Calculated properties

r2SCAN+U gives Ba2 Co2 O5 (Pmma) a heat of formation of -2.0 eV per atom.